Ag7In2Ga2 (space group C2/m, monoclinic)
functional: r²SCAN
n(Ga 4s) per atom summed over filled states: 1.4
normalized first moment of the occupied Ga 4s projected density of states about E_F: -6.27 eV
n(Ga 4p) per atom summed over filled states: 2.4
normalized first moment of the occupied Ga 4p projected density of states about E_F: -3.34 eV

AlSiS3 (space group P-31m)
functional: HSE
theoretical lowest direct bandgap: 3.24 eV
theoretical band gap with SOC: 3.11 eV